DFT results

* Cr2SiO4 in Fddd: HSE06 theoretical band gap 4.09 eV
* ScMo in Pm-3m: PBEsol theoretical band gap 0.00 eV